DFT results

crystal  symmetry  case  theory  remark  result
In5Ga3Se6S2  P3m1  -0.8% uniaxial strain along [0001]  PET-MAD-S 1.6+D3(BJ) (machine-learned potential)  -  E_strain 0.226 meV per atom; tension-positive uniaxial stress -0.344 GPa
Pb2SnSeTe2  P-3m1  -  DFT (LDA)  doubtful  directionally averaged hole effective mass (harmonic mean) 0.104 m_e
Ga2AlB3N6  Amm2  -  optB88-vdW  -  electron effective mass m* 0.53 m_e
PtCdAl2 intermetallic  P-3m1  -  PET-OMAD-S (machine-learned potential)  -  C44 5.61 GPa; isotropic Poisson ratio (VRH) 0.333
NaNO2  Imm2  -0.8% uniaxial strain along [010]  CHGNet 0.3.0 (machine-learned potential)  doubtful: it relaxed to a cell whose proportions differ from the given one's by over 8%  E_strain 0.059 meV per atom; tension-positive uniaxial stress -0.185 GPa
Eu4Hf3TiO12 (europium hafnium titanium oxide)  P4/mmm  -  PBE+U  -  highest spin magnetic moment among all atomic sites 6.740 μB
SrNiIn4 intermetallic  Cmcm  -  DFT-PBE  -  V/N 24 A^3/atom
Ruddlesden-Popper Sr3Mn2O7  -  -  DFT-PBEsol  doubtful  density of electronic states g(E) within roughly 0.4 eV on either side of the Fermi level 0.163 states/eV per atom; spin polarization P close to the Fermi level 84.91 %
Sb4Se5S  -  sheet, +1.6% uniaxial strain in its plane, at right angles to a shortest lattice vector, other dimensions held  PBE0@PBE  -  ionisation energy 6.3 eV
CuAu-I-type MnPd  -  +4.5% shear deformation between [100] and [001]  DFT-PBEsol  -  magnetization M 0.0 μB/atom
In2AlPSb2  Imm2  -  DFT-PBEsol  -  theoretical density 5.008 g cm⁻³; mean nearest-neighbour distance 2.625 angstrom; lattice parameter a 4.339 angstrom; unit-cell parameter b 4.388 angstrom; lattice parameter c 18.50 angstrom; avg. NN distance at the P site (4 neighbors) 2.538 angstrom
Sn7Si (tin silicide)  P3m1  -  PET-OMAD-S (machine-learned potential)  -  V/N 33 A^3/atom
InGaS3 (indium gallium sulfide)  -  2D sheet, at the lattice parameters of InGaSe3  PBEsol+SOC  doubtful  ionisation energy 7.1 eV
GeSe  -  sheet, +1% uniaxial strain in its plane, at right angles to a shortest lattice vector  DFT-HSE06  -  electron affinity 3.2 eV
HfZrO4 (hafnium zirconium oxide)  Pc  (010) biaxial strain, ε = -0.5%  DFT-r2SCAN  -  calculated smallest direct gap 4.404 eV
WSSe  -  2D sheet, strained +1% along both in-plane axes  GFN1-xTB (tight binding)  -  lowest zone-center optical phonon frequency (negative if imaginary) 210.4 cm-1